Calculated properties

With optB88-vdW//rev-vdW-DF2, we obtain for CH3CHCH2(ads) → CH3CCH2(ads) + H(ads) on Al-terminated Ni2Al3(10-11) (remark: the same calculation in rev-vdW-DF2 missed its lab check) a forward activation barrier from the adsorbed reactant of 1.24 eV and an ETS relative to the gas-phase reactant of -0.40 eV.

With rev-vdW-DF2, we obtain for the reaction ZrCp2Cl2* → ZrCp2Cl* + Cl* on Al-terminated D023-ZrAl3(110) (remark: this method missed its lab check; the barrier may be too low, as DFT didn't follow the whole path) a forward activation barrier from the adsorbed reactant of 0.39 eV and an ETS relative to the gas-phase reactant of -0.59 eV.

With r2SCAN+rVV10//rev-vdW-DF2, we obtain for N2O* → N2* + O* on Ir(111) with 2.5 Me-amd per nm² (1.61 nm² cell, Me-amd: N,N'-dimethylacetamidinate) (remark: the same calculation in rev-vdW-DF2 missed its lab check on clean surfaces' barriers) a forward activation barrier from the adsorbed reactant of 0.06 eV, a reverse activation energy relative to the separately adsorbed products of 2.05 eV and an ETS relative to the gas-phase reactant of -1.19 eV.

Calculations on the reaction Sc(MeCp)3* → Sc(cyclo[C(CH2)CHCHCHCH])(MeCp)2* + H* on Al/Sc-terminated Al3Sc(111) precovered with 6.9 CH3 per nm² (in-plane cell area 2.03 nm²) with rev-vdW-DF2 (remark: this method missed its lab check on clean surfaces' barriers; the surface itself rearranges; the layer rearranges into a higher form than its reference, and a lower one may exist) yield a forward activation barrier from the adsorbed reactant of 1.38 eV and an ETS relative to the gas-phase reactant of 0.80 eV.

Calculations on the reaction Ru(CH3C(CH)CHC(CH2)CH3)* → Ru* + CH3C(CH)CHC(CH2)CH3* on Ru(10-15) precovered with 13.3 O per nm² (in-plane cell area 1.35 nm²) with r2SCAN+rVV10//rev-vdW-DF2 (remark: the same calculation in rev-vdW-DF2 missed its lab check on clean surfaces' barriers; the layer rearranges into a higher form than its reference, and a lower one may exist; the search may have missed a lower arrangement of the layer) yield a forward activation barrier from the adsorbed reactant of 5.21 eV and a reverse activation energy relative to the separately adsorbed products of 4.74 eV.

With rev-vdW-DF2, we obtain for Hf(HF)(NH)F(ads) → Hf(NH)F(ads) + HF(ads) on mixed-terminated (Hf/N) HfN(100) (remark: this method missed its lab check; freeing the products takes more than this barrier; a reactant or product has no intact minimum) a forward activation barrier from the adsorbed reactant of 0.28 eV.

Calculations on CoH(PF3)2* dissociation to Co(PF3)2* + H* on the CoSi2(110) surface exposing both Co and Si with r2SCAN+rVV10//rev-vdW-DF2 (remark: the same calculation in rev-vdW-DF2 missed its lab check) yield a forward activation barrier from the adsorbed reactant of 0.42 eV.

With optB88-vdW//rev-vdW-DF2, we obtain for decomposition of Si3H8* to SiH3SiHSiH3* + H* on Ni/Si-terminated NiSi(111) preloaded with 1.9 (EtCp)/nm² (in-plane cell area 1.54 nm²) (remark: the same calculation in rev-vdW-DF2 missed its lab check on clean surfaces' barriers) a forward activation barrier from the adsorbed reactant of 0.02 eV, a reverse activation energy relative to the separately adsorbed products of 1.51 eV and an ETS relative to the gas-phase reactant of -0.61 eV.